Simulation summary

Formula & Case & Method & Remark & Hole effective mass from the plasma frequency [m₀] & Bare plasma frequency ωp [eV] \\
\hline
Mg-substituted GaAlAs2 (P-4m2, 3.12% of Al atoms replaced, dopant density 3.4×10²⁰ cm⁻³) & non-SOC calculation, ordered alloy host at its undoped r2SCAN lattice constants, periodic neutral impurity array & TASK on r²SCAN geometries & the same calculation in HSE06 missed its lab check & 0.495 & 0.976 \\
AlSb (F-43m) at a substitutional C doping level of 5.4×10²⁰ cm⁻³ (Sb-site dopant fraction x = 3.12%) & neutral dopants in a periodic supercell, lattice constants fixed at the undoped r2SCAN+rVV10 values, without SOC & HSE06 on r²SCAN geometries & this method missed its lab check & 0.419 & 1.33 \\